Calculated properties

When gaseous Fe(CO)3(PH3)⁻ (doublet, anion of: tricarbonyl(phosphine)iron) is calculated with ωB97X-D3(BJ), the largest C-Fe-P angle is 116 degrees.